First-principles data

formula	case	theory	remark	result
4H-SiC	Cl_C–N_C center, 4H polytype, charge +1, spin 1/2, on the hexagonal site of C and the hexagonal site of C, about C1 symmetry, nucleus: C with 4 Si at 1.83 to 1.91 Å, 1.83 Å from the atom with the most spin	DD-PBE0 on HSE06 geometries	-	isotropic ¹³C hyperfine coupling constant 30.3 MHz; ¹³C anisotropic hyperfine parameter b (A∥ = a + 2b) 1.58 MHz; spin-up minus spin-down electron count in the atom's Voronoi cell 0.029 electrons
cubic diamond (C)	point defect Ni_C, charge 0, spin 1, about C3v symmetry, nucleus: C with 4 C at 1.53 to 1.55 Å, 3.85 Å from the atom with the most spin, mean of 3 alike	r²SCAN on HSE06 geometries	in a test radical the isotropic part was over 25% off the all-electron value	isotropic ¹³C hyperfine coupling constant 8.51 MHz; ¹³C anisotropic hyperfine parameter b (A∥ = a + 2b) 1.27 MHz